Formula & Symmetry & Method & Result \\
\hline
MnIrAl$_{2}$ & P4/mmm & DFT (r2SCAN) & bulk modulus 141 GPa \\
CuSc2O3(TeO3) & Pca21 & r2SCAN+rVV10 & largest atomic moment 0.63 μB; magnetisation 0.00 T; lead of parallel spins over the best other order -6 meV per magnetic atom \\
KCuS & Pnma & hybrid DFT (HSE06) & theoretical band gap 2.94 eV \\
YFe$_{3}$Si$_{2}$(10$\bar{1}$0) slab & P6/mmm & DFT (r2SCAN) & surface energy 1.99 J/m² \\
Cu$_{4}$HgSi$_{2}$Te$_{7}$ & C2 & r2SCAN+rVV10 & net moment 0.00 μB per atom \\
alpha-silver metavanadate & C2/c & G₀W₀@r2SCAN, before the exciton & theoretical band gap by G0W0, before the exciton 3.27 eV \\
La$_{3}$Si$_{3}$Sb & P4/mmm & DFT (r2SCAN) & net moment 0.00 μB per atom \\
BeSn$_{2}$N$_{2}$ & P2$_{1}$ & r2SCAN+rVV10 & net moment 0.00 μB per atom \\